Calculated properties

gas-phase ligand exchange Ir(EtCp)(cod) + AlCl3 → Ir(cod)Cl + Al(EtCp)Cl2, cod: 1,5-cyclooctadiene / ωB97M-V on a saddle from the learned potential OrbMol-v2 (remark: not checked against measurements; DFT didn't confirm this saddle) / saddle-point electronic energy relative to the reactant asymptote on the singlet PES (step 1 of 2) 19.0 kJ mol⁻¹
wurtzite GaN (P63mc), Sc–N complex (Sc_Ga–N_i), charge +1, Cs symmetry, local vibrational mode: the highest of 2, mainly a stretch of N-N / DFT-r2SCAN / proportion of the vibrational mode's kinetic energy localised on the nitrogen of the defect 0.52 / squared amplitude of the normalized mass-weighted eigenvector on one N atom at a distance of 1.26 Å from the defect N 0.48 / angle between the c axis and the displacement of the defect N atom 75 °
MeOH adsorbed on chlorinated α-Al2O3(0001), with 5.1 terminal Cl and 5.1 bridging OH per nm², coverage 0.73 per nm², intact / RPBE-D3//r2SCAN+rVV10 (remark: not checked against measurements) / binding energy to the surface (negative if bound) -0.76 eV
zinc blende AlN with Zn on 8.33% of the cation sites and Ge on 8.33% of the cation sites, stress-free, one quasi-random Al40Zn4Ge4N48 cell / DFT-PBEsol (remark: not checked against measurements) / total energy relative to the wurtzite structure 13.6 meV per formula unit
tetragonal rutile SnO2, C incorporated on the O sublattice (CO), charge +3, spin 1/2, about C1 symmetry, nucleus: Sn with 4 O at 1.96 to 2.12 Å and 1 C at 2.18 Å, 2.18 Å from the atom with the most spin / DD-PBE0 on HSE06 geometries (remark: this charge is never the stable one; a lower, rearranged state exists) / ∫(ρ↑ − ρ↓) dV over the atom's Voronoi cell 0.068 electrons
CuAl2 (I4/mcm), (100) surface, C16 structure, 18.0 Å slab, relaxed in the 1×1 cell, a cut that shares one atomic plane's atoms between the two sides, with Al outermost on both sides, on one of the slab's two faces, for the Al atom 0.78 Å below the outermost atom / DFT-r2SCAN / outward displacement from the ideal bulk position -0.02 Å / in-plane shift Δr∥ from the bulk lattice site 0.07 Å / net Bader charge 0.69 e / minimum Al-Cu distance 2.554 Å
rutile TiO2 (P42/mnm), Fe incorporated on the Ti sublattice (FeTi), net spin 4 μB at charge 0 and 5 μB at charge -1 / DFT-HSE06 (remark: depends on the cell's size; from an extrapolated curve; such values missed their lab check) / reorganization energy in charge state 0, from the optimized geometry of charge state -1 1.08 eV / SHR in charge state 0, from the geometry of charge state -1 28
In-doped SrZrO3 perovskite with 1 In on Zr sites and 1 interstitial hydrogen per 8 f.u., lowest arrangement found, stress-free, space group P1 / r2SCAN+rVV10 (remark: not checked against measurements) / effective number of neighbours coordinating zirconium 6 / greatest distance of any Zr atom from its ideal site 0.14 Å / average In–ligand bond length 2.146 Å / minimum bond length around In 2.081 Å / effective number of neighbours coordinating indium 5.9 / greatest distance of any In atom from its ideal site 0.14 Å
diamond-cubic Ge (Fd-3m), Y on Ge's site, charge -1, Y relaxed off the site / r2SCAN + T-matrix (remark: not checked against measurements; rough, as an atom is too loosely held to be harmonic) / lowest resonance frequency in phonon scattering from the phase shifts, including broad resonances 1.0 THz
ZrSiO4 (I41/amd), P on Si's site, charge 0, spin 1/2, about Cs symmetry, nucleus: O with 1 Si at 1.61 Å and 2 Zr at 2.19 to 2.21 Å, 2.21 Å from the atom with the most spin, mean of 2 alike / DD-PBE0 on HSE06 geometries (remark: this charge is never the stable one) / isotropic ¹⁷O hyperfine constant A_iso 5.93 MHz / anisotropic ¹⁷O hyperfine coupling constant b (A∥ = a + 2b) -1.82 MHz / ∫(ρ↑ − ρ↓) dV over the atom's Voronoi cell 0.041 electrons
AlH3(N(CH3)3) adsorbed on Al/Rh-terminated RhAl(110) precovered with 3.0 PF3 per nm², 1.01 nm² cell / rev-vdW-DF2 (remark: this method missed its lab check on clean surfaces; it may split as it lands) / change in adsorption energy relative to the clean surface (positive = weaker binding) 0.15 eV
the aqueous equilibrium [SiO(OH)3]⁻ + C6H6O ⇌ [SiO(C6H5O)(OH)2]⁻ + H2O, ligand, in any protonation state: phenolate / ωB97M-V/SMD//B3LYP-D4 with no outer waters (remark: not checked against measurements, and ωB97M-V/SMD's mean absolute error on binding constants is 9.3 log units) / base-10 logarithm of the equilibrium constant at 25 °C -2.7 / standard reaction free energy ΔG° at 25 °C 15.6 kJ mol⁻¹